{"compound": "GaZnON", "space_group": "Pca21", "method": "HSE06", "theoretical least direct gap [eV]": 2.68, "theoretical band gap with spin-orbit coupling [eV]": 2.68}